Calculated properties

With r2SCAN meta-GGA, we obtain for a hafnium substitutional on aluminum in CuAl$_{2}$ (copper dialuminide) (space group I4/mcm) (remark: not checked against measurements) a formation energy relative to that of Hf's most stable site (extreme Cu-rich limit, where a native defect costs no energy) of 0.00 eV, a formation energy relative to that of Hf's most stable site (extreme Al-rich limit, where a native defect costs no energy) of 0.00 eV and a formation energy relative to that of Hf's most stable site (chemical potentials midway between their two extremes) of 0.00 eV.
With r2SCAN meta-GGA, we obtain for a hafnium substitutional on silicon in TiSi$_{2}$ (titanium disilicide) (space group Fddd) (cell axes in order of increasing length a, b, c) (remark: not checked against measurements) a formation energy relative to that of Hf's most stable site (extreme Ti-rich limit, where a native defect costs no energy) of 0.14 eV, a formation energy relative to that of Hf's most stable site (extreme Si-rich limit, where a native defect costs no energy) of 5.63 eV and a formation energy relative to that of Hf's most stable site (chemical potentials midway between their two extremes) of 2.89 eV.
Calculations on Hf on Ni's site in NiAl (space group Pm-3m) with r2SCAN meta-GGA (remark: not checked against measurements) yield a formation energy relative to that of Hf's most stable site (extreme Ni-rich limit, where a native defect costs no energy) of 3.19 eV, a formation energy relative to that of Hf's most stable site (extreme Al-rich limit, where a native defect costs no energy) of 1.13 eV and a formation energy relative to that of Hf's most stable site (chemical potentials midway between their two extremes) of 2.16 eV.